Calculated properties

adsorbate-free Mo(110), band of the C-H stretch of CH3 bonded to two Mo and Pt (the highest in wavenumber of 3 such; one mode per cell) at the reacting site after the step Pt(MeCp)Me3 → Pt(MeCp)Me2* + Me*, slab model with a cell area of 1.1 nm² by r2SCAN+rVV10 (remark: not checked against measurements; other bonds also changed, which the equation doesn't show; the product may have lower forms) => infrared intensity (per cell, field normal to the surface) 1.1 km/mol
cubic ordered Mg0.125Zn0.875Se (space group F-43m), Ta-for-Zn substitution, ordered alloy, Wyckoff position 4b, coordinated by 4 Se at an average distance of 2.47 Å by r²SCAN (remark: the spin is unsure) => unpaired electrons (charge +3) 0.0, unpaired electrons (charge +2) 1, unpaired electrons (charge +1) 2, local moment on the Ta atom (charge +2, in its PAW sphere) 0.69 μB, local moment on the Ta atom (charge +1, in its PAW sphere) 1.31 μB
gas-phase reaction AlMeCl2(AsH3) → AlMeCl2 + AsH3 by a collision-limit estimate on r2SCAN-D4//PBE0-D3(BJ) (remark: not checked against measurements; at the collision or kT/h limit) => log10 of an upper bound on the high-pressure rate constant in s⁻¹ (300 °C) 13.1
(H3Si)3N adsorbed on pristine AlN(10-10), coverage 1.08 per nm², reacted: split into Si3NH7 (on N) and 2 × H (on Al), 2 Si-H bonds opened by HSE06-D3//r2SCAN+rVV10 (remark: not checked against measurements; other products may be lower) => reactive adsorption energy from the gas (negative if exothermic) -5.76 eV
(10-10)-oriented GaN with an otherwise clean surface and −1.5% in-plane biaxial strain, reaction NH3(g) + CH3* → NH2* + CH4(g) (exchange with a surface group; the molecule's H atom bonds to the surface group's C atom, and the rest of the molecule stays on the surface) at a surface Ga atom, adjacent N-H group, surface supercell of 1.28 nm² by HSE06-D3(BJ)//r2SCAN+rVV10 (remark: not checked against measurements; a higher saddle may lie on the way; the barrier may be largely the molecule's release from another site; the saddle covers only a later part of the step; the saddle covers only part of the step) => reverse barrier (from the adsorbed products) 0.57 eV
SiO2/GaN (polar faces), Ga atom (bonded to 1 O at 1.89 Å and 3 N at 1.89 to 1.95 Å; bonded to the added O; 1.5 Å into the GaN from the interface at the N face (000-1) of GaN) at an N dangling bond (backed by three Ga) with O in place of the N (charge 0; 1.1 Å into the GaN from the interface at the N face (000-1) of GaN) in a stack by HSE06 (remark: one small model of the interface) => intrinsic-atomic-orbital (IAO) charge of Ga (ground state) 0.94 e
wurtzite ZnO with Li on 8.33% of the cation sites and Y on 8.33% of the cation sites, stress-free, one quasi-random Zn40Li4Y4O48 cell, single domain by r²SCAN (remark: not checked against measurements) => elastic constant C11 176 GPa, elastic constant C12 108 GPa, elastic constant C13 97 GPa, elastic constant C33 158 GPa, elastic constant C44 35 GPa
zincblende indium(III) phosphide, O-for-P substitution neighboring a Sn-for-In substitution, lowest-energy configuration for each charge state by r²SCAN => lowest principal value of the elastic dipole (positive if it expands the crystal) (charge 0) -11.1 eV, middle principal value of the elastic dipole (positive if it expands the crystal) (charge 0) -11.1 eV, highest principal value of the elastic dipole (positive if it expands the crystal) (charge 0) 2.1 eV
H-passivated Si(110) (initially one H per top-layer Si) with HCl added at a coverage of 2.4 nm⁻², recoil ejection of SiHCl2 from the surface, kick along the outward normal to the group SiHCl2 as a whole, which has 1 Si-Si bond to the surface and whose Si lies 1.19 Å below the highest atom, 1.25 nm² cell at 0 K, one trajectory after a recoil of 6.352 eV, the departing fragment being the kicked atoms with any ligands that hung on them, less any that have broken away by r2SCAN molecular dynamics => rise of the departing fragment (at 145.99 fs) 3.53 Å, rise of the departing fragment (at 187.79 fs) 4.00 Å
surface-hydroxylated anatase TiO2(001) (4.7 OH_t/nm²), I atom (bonded to Hf) of intact adsorbed HfI4, at a coverage of 0.78/nm² by PBEsol ΔSCF on r2SCAN+rVV10 geometries (remark: its lab check passed, but had no case like this; the real surface's full reconstruction is left out) => core-level I 3d5/2 binding energy (from the vacuum level of the adsorbate-free surface, calibrated to one measured line) 624.52 eV
polar orthorhombic ZrO2 (space group Pca2_1) with 6.25% of the cations replaced by Ge and 6.25% by Ti, unstressed, disorder represented by a single Zr28Ge2Ti2O64 quasirandom cell by HSE06 on r2SCAN+rVV10 geometries (remark: not checked against measurements; the polar phase is strongly distorted) => calculated band gap (counting any defect levels) 4.83 eV
adsorbate-free Rh(111), band of the rock of CH3 bonded to two Rh (the higher in wavenumber of 2 such; one mode per cell) at the reacting site after the step AlMe3 → AlMe2* + Me*, slab model with a cell area of 1.0 nm² by rev-vdW-DF2 (remark: not checked against measurements; the product may have lower forms) => infrared intensity (per cell, field normal to the surface) 0.0 km/mol
the reaction (CH3)2NNH2* → CH3N(CH2)NH2* + H* on Ru(0001) precovered with 1.3 dmpd per nm², 1.59 nm² cell, dmpd: 2,4-dimethylpentadienyl by r2SCAN+rVV10//rev-vdW-DF2 (remark: the same calculation in rev-vdW-DF2 missed its lab check on clean surfaces' barriers; the clean surface's cell may differ in width) => energy of the transition state less that on the clean surface, both relative to the gas 0.45 eV
zincblende gallium(III) arsenide (space group F-43m), Pt-for-Ga substitution, charge +1, spin 1, about Cs symmetry, nucleus: As with 4 Ga at 2.45 to 2.46 Å, 6.16 Å from the atom with the most spin, mean of 2 alike by PBEsol on HSE06 geometries (remark: the ground state is unsure; sensitive to the k-mesh; rough, as it's sensitive to the k-mesh) => quadrupole coupling eQVzz/h of ⁷⁵As 8.72 MHz
O/c-TaN(100) (cubic phase) with 5.2 O atoms nm⁻² adsorbed on the originally clean surface, removal of one surface atom as NO(g), in-plane supercell area: 0.77 nm2 by r2SCAN+rVV10 (remark: not checked against measurements; a rebuilt layer, which a real surface needn't reach; an upper bound; r2SCAN+rVV10's magnetism here may be an artefact; the starting surface has a lower form) => removal energy (at the easiest site found, with any ligands taken from the surface) 8.79 eV
perovskite compound KTaO3, (110) film at +2% biaxial strain, space group Cmm2 by HSE06 on r2SCAN+rVV10 geometries (remark: not checked against measurements) => calculated band gap 3.54 eV
zinc-blende BP (space group F-43m), H on P's site, charge -1, 1 unpaired electron, H relaxed off the site, no free-carrier scattering by r2SCAN + T-matrix and Boltzmann transport (remark: this method missed its lab check on dopants that give free carriers; leaves out scattering by the defect's spin or reorientation) => lattice thermal conductivity at 300 K (1e17 defects/cm³) 471 W/(m K), lattice thermal conductivity at 300 K (1e18 defects/cm³) 455 W/(m K), lattice thermal conductivity at 300 K (1e19 defects/cm³) 357 W/(m K), lattice thermal conductivity at 300 K (1e20 defects/cm³) 161 W/(m K)
amorphous In-Ga-O with In:Ga = 1:5, H atom (neighbours Ga at 1.61 Å (which has 4 O); nearest O at 2.71 and 2.81 Å) at an O vacancy holding one H (charge 0; as H on metal; the missing O was bonded to 1 In and 2 Ga; nearest metals Ga at 1.9 Å, In at 2.2 Å, Ga at 2.3 Å, Ga at 3.1 Å and Ga at 3.5 Å) by r²SCAN (remark: a learned potential made the glass; this form is never the stable one in HSE06) => net s spin on the atom (in its PAW sphere) 0.001 electrons
non-crystalline In–Ga–Zn oxide with [In]:[Ga]:[Zn] = 2:1:3, O atom (bonded to 1 In and 3 Zn; 3.43 Å from the defect) at an O vacancy (charge 0; the missing O was bonded to 2 In and 2 Zn; nearest metals In at 1.6 Å, Zn at 1.8 Å, In at 2.3 Å, Zn at 2.5 Å and Zn at 3.4 Å) by HSE06 on r2SCAN geometries (remark: such values missed their lab check; a learned potential made the glass) => quadrupole coupling C_Q of ¹⁷O 1.65 MHz
ZnO in the flat-layer P6_3/mmc-type hexagonal structure (planarity imposed), 25% of cation sites occupied by Ca, +1% biaxial strain relative to the wurtzite phase's (0001) plane, one Zn36Ca12O48 SQS cell by PBEsol (remark: not checked against measurements) => lattice constant a 3.399 Å, lattice constant c 4.830 Å
gaseous Cu(acac)(NCMe)⁻, doublet, rearranged, anion of: (acetonitrile)(acetylacetonato)copper by ωB97X-D3(BJ) => zero-point energy 4.265 eV
the aqueous oxidation of the Ge-Si bond of GeH3-SiH3 (a cluster model of SiGe) by H2O2 with HF, 3 further explicit waters, etchant at 1 mol/L, its parts already together, multistep oxidation by r2SCAN-D4/SMD//B3LYP-D4 (remark: this method missed its lab check; the change with temperature is unreliable; ωB97M-V's barriers for Ge and SiGe are far above those from measured etch rates) => log10 of the Eyring rate per bond in s⁻¹ (80 °C, 1 mol/L of preassociated etchant) -2.5
the aqueous cleavage of the Hf-O bond of Hf(OH)3-OSi(OH)3 (a cluster model of a silicate of Hf) by F⁻, 3 further explicit waters, etchant at 1 mol/L, a path on which the metal first binds the new group by ωB97M-V/SMD//B3LYP-D4 (remark: this method missed its lab check; includes the metal's uptake of water; the metal may hold too few waters; forms with a further bridge, which can be much lower, were left out) => electronic energy of the reactant complex relative to the separated reactants -146.6 kJ/mol, electronic energy of the first transition state relative to the separated reactants (Hf-F forms) -123.2 kJ/mol
polar orthorhombic HfO2 (space group Pca2_1) with 3.12% of the cations replaced by Y and 3.12% by V, stress-free, one SQS (Hf30YVO64), homogeneous switching, polar layers become spacers and spacers become polar by r2SCAN+rVV10 (remark: not checked against measurements; another path to the same state is lower) => switching barrier 71.6 meV per formula unit
monoclinic ZrO2 (space group P21/c), Ge on Zr's site next to Mg on Zr's site, charge -1, spin 1/2, about C1 symmetry, nucleus: Zr with 7 O at 2.01 to 2.33 Å, 2.16 Å from the atom with the most spin by r2SCAN on HSE06 geometries (remark: this charge is never the stable one; the isotropic part is numerically unsure by about 3 MHz; the isotropic part lacks core polarization; in a test radical the isotropic part was over 25% off the all-electron value) => isotropic ⁹¹Zr hyperfine coupling a 11.4 MHz
adsorbate-free Cu(111), O atom (bonded to C and Sn, and to Cu of the surface; one of 2 alike) of intact adsorbed Sn(OMe)4, at a coverage of 1.14/nm² by r2SCAN on r2SCAN+rVV10 geometries (remark: partly dissociated, with a bond stretched by over 18%) => Bader charge of O (ground state) -1.18 e, Bader charge of O (with the core hole, counting its charge) -0.74 e, adsorbate's gain of Bader electrons with the core hole (which overstates the charge transfer) 0.58, range of the initial-state O 1s shifts over the like atoms (highest less lowest) 0.21 eV
wurtzite beryllia, B-for-Be substitution neighboring a F-for-O substitution, charge -2, atom: Be with 2 O at 1.65 to 1.67 Å, 1 F at 1.73 Å and 1 B at 1.90 Å, 1.7 Å from the defect by r²SCAN => Bader charge of Be (ground state) 1.68 e, change in the Bader charge of Be (from the perfect crystal) -0.04 e
wurtzite MgO with 8 Be for Mg in 16 formula units, one quasi-random cell, stress-free by r2SCAN+rVV10 (remark: not checked against measurements; the rock-salt cell is probably only metastable; the rock-salt cell is far from its ideal form; the wurtzite cell's phonons weren't tested) => energy relative to the rock-salt phase -53.2 meV per formula unit
clean monoclinic HfO2(-111) surface, N atom (bonded to 2 C and Zr) of intact adsorbed ZrCp(NMe2)3, at a coverage of 0.76/nm² by HSE06 ΔSCF on r2SCAN+rVV10 geometries (remark: not checked against measurements) => core-level N 1s binding-energy shift (relative to N bonded to 2 C and Zr in gaseous ZrCp(NMe2)3, a mean over 3 such atoms) -0.32 eV
amorphous In-Ga-Zn oxide (In:Ga:Zn = 1:4:1), O atom (bonded to 1 In, 1 Ga and 1 Zn; 3.18 Å from the defect) at an O vacancy (charge 0; the missing O was bonded to 1 Ga and 2 Zn; nearest metals Zn at 1.5 Å, Ga at 1.7 Å, Zn at 1.9 Å, Ga at 3.2 Å and In at 3.6 Å) by r²SCAN (remark: such values missed their lab check; a learned potential made the glass; includes a lasting rearrangement of the glass) => quadrupole coupling C_Q of ¹⁷O 3.83 MHz, field-gradient asymmetry η 0.56
the aqueous cleavage of the Si-Si bond of SiH(OH)2-SiH3 (a cluster model of silicon) by water (helped by H3PO4), 3 further explicit waters, etchant at 1 mol/L, an alternative to the lowest path found, associative path by LC-ωPBE-D3(BJ)/SMD//B3LYP-D4 (remark: this method missed its lab check) => Gibbs energy barrier at 25 °C (largest rise from the reactants or any minimum reached first) 117.9 kJ/mol
gaseous SnHMe3, name: hydridotrimethyltin by G0W0@ωB97X-D3(BJ)//ωB97X-D3(BJ) (remark: not checked against measurements) => binding energy of occupied level 2 (counted from the highest, with levels of like energy grouped) 10.8 eV, binding energy of occupied level 3 (counted from the highest, with levels of like energy grouped) 13.9 eV, binding energy of occupied level 4 (counted from the highest, with levels of like energy grouped) 14.2 eV, binding energy of occupied level 5 (counted from the highest, with levels of like energy grouped) 15.5 eV, binding energy of occupied level 6 (counted from the highest, with levels of like energy grouped) 21.9 eV, binding energy of occupied level 7 (counted from the highest, with levels of like energy grouped) 22.4 eV